Computed values

HSE06 on r2SCAN geometries gives a Ga atom (neighbours O at 1.82, 1.84 and 1.84 Å; H at 1.62 Å; nearest metal Zn at 2.71 Å; 1.62 Å from the defect) at an O vacancy holding one H (charge 0; as H on metal; the missing O was bonded to 1 In, 1 Ga and 1 Zn; nearest metals In at 1.8 Å, Zn at 2.0 Å, Ga at 2.3 Å, In at 3.7 Å and Zn at 4.1 Å) in InGaZnO4 in a low-density amorphous state at 4.75 g/cm³ (remark: a learned potential made the glass; this form is never the stable one in HSE06) a site-projected s spin magnetisation (PAW sphere) of 0.032 electrons, a p-orbital spin population in the atom's PAW sphere of 0.051 electrons and a net spin of d character in the atom's projector augmented-wave sphere of 0.007 electrons.